Simulation summary

According to rev-vdW-DF2, a 5-layer stack of MoS2 in AbA BcB AbA BaB AbA stacking (sites lettered from the bottom, anions in capitals) (remark: not checked against measurements) has a lattice constant (fixed at the lone layer's) of 3.163 Å, an interlayer binding energy (per interface) of 22.72 meV/Å², an electrostatic potential step (vacuum above minus below) of -0.1 mV and an out-of-plane 2D polarization (positive upward) of -0.001 pC/m.